Simulation summary

Sr2LaBiO6 (space group R-3, #148) / r²SCAN / electrons per atom (filled shells, La 5d) 1.3 / band centre from the valence band top (filled shells, La 5d) -1.86 eV / electrons per atom (filled shells, La 4f) 0.3 / band centre from the valence band top (filled shells, La 4f) -0.88 eV / electrons per atom (filled shells, Bi 6s) 1.0 / band centre from the valence band top (filled shells, Bi 6s) -7.81 eV